Simulation summary

[DFT-PBEsol] tetragonal TiNbO4 in P-4m2, on the lattice of AlNbO4: magnetization M = 0.16 μ_B/atom
[r2SCAN+rVV10] tetragonal lead zirconate titanate 50/50 (Pb2ZrTiO6) in P4mm, +2.4% biaxial strain in the (001) plane (remark: without LO-TO splitting): highest phonon wavenumber at q = 0 (without LO–TO splitting) = 808 cm⁻¹
[DFT-PBEsol] AgAlS2 in Pm (remark: doubtful: the average over energy may be far from the value at the Fermi level itself, and can even change the other way): density of states within about 0.4 eV of the Fermi energy = 0.409 states/eV per atom
[PET-OMAD-S+D3(BJ) (machine-learned potential)] trigonal Al4Se3S in P3m1: volume = 22.5 A^3/atom
[DFT-PBEsol] As4Se3S3, isolated sheet (remark: doubtful): E_vac − E_VBM = 5.36 eV
[DFT-r2SCAN] orthorhombic RuCS in Pmn21: density of states within about 0.2 eV of the Fermi energy = 0.201 states/eV per atom
[DFT-PBE] TaCu in R-3m: density of states within about 0.2 eV of the Fermi energy = 0.763 states/eV per atom
[SevenNet-l3i5 (machine-learned potential)] rhombohedral scandium orthoaluminate (ScAlO3) in R3: lowest ω_opt(Γ) (< 0 if imaginary) = 191.5 cm⁻¹
[DFT-PBEsol] tetragonal RuCoPt2Si8 in P4mm: density of states within about 0.4 eV of the Fermi energy = 0.295 states/eV per atom
[MACE-MPA-0 (machine-learned potential)] monoclinic Hg2SSe in Cm: volume = 29.1 A^3/atom
[DFT (LDA)] RbMnTe2 in I-4m2, +3% biaxial strain in the (001) plane: magnetization M = 1.00 μ_B/atom
[DFT-PBE] orthorhombic PtCu3Al8 in C222: volume = 15.4 A^3/atom